{"formula": "reaction Ti(C2H5)CpCl2* → TiCpCl2* + C2H5* on Al-terminated Al3Ti(110)", "xc": "harmonic transition-state theory on optB88-vdW//rev-vdW-DF2", "remark": "the same calculation in rev-vdW-DF2 missed its lab check on barriers; a bond is so stretched that an adsorbate may be little more than its pieces; the barrier may be far too high, as the path may not begin at the reactant's lowest pose", "log10(k1/s⁻¹), forward step, T = 200 °C": 3.4, "log10(k1/s⁻¹), forward step, T = 300 °C": 5.1, "log10(k1/s⁻¹), forward step, T = 400 °C": 6.2}
{"formula": "reaction Ta(NH2)(Cp)* → Ta(Cp)* + NH2* on N-terminated ε-TaN(10-11)", "xc": "RPBE//rev-vdW-DF2", "remark": "this method puts whole depositions too far uphill", "reaction energy for separately adsorbed reactants and products [eV]": -0.57}
{"formula": "thermal ALD of CuAl2 on Al-terminated θ-CuAl2(001) from Cu(dmap)2, then AlCl3, then H2", "case": "doses: 10 Pa for 2 s then 100 Pa for 10 s then 100 Pa for 10 s, with 5 s purges, dmap: 1-dimethylamino-2-propoxide", "xc": "a mean-field microkinetic model on RPBE//rev-vdW-DF2 (worse than guessing on published processes)", "remark": "this model missed its lab check; the precursor already loosens a ligand as it lands; the model has no sink for the precursor's carbon, so any that stays limits growth; saturation is unsure, as dense layers rebuild the surface; no growth of CuAl2, with solid Al2O3 favoured; that may be false, as this functional puts deposition too far uphill; not yet steady", "net Al loading per cycle at T = 100 °C [atoms/nm²]": -0.0068, "net Cu loading per cycle at T = 100 °C [atoms/nm²]": 0.012, "net Al loading per cycle at T = 300 °C [atoms/nm²]": -0.073, "net Cu loading per cycle at T = 300 °C [atoms/nm²]": 0.00}
{"formula": "amorphous SiO2 with 4.1 OH per nm²", "case": "dichlorobis(cyclopentadienyl)hafnium adsorbed on a full inhibitor layer of bis(dimethylamino)dimethylsilane (bound by SiMe2(NMe2)2 + H* → SiC4H12N* + C2H7N; 2.1 per nm²), 1.45 nm² cell", "xc": "ωB97M-V//r2SCAN+rVV10", "remark": "not checked against measurements; one patch of a glass that a learned potential made; the slab has a lower form", "molecular ΔE_ads (negative for binding) [eV]": -0.99}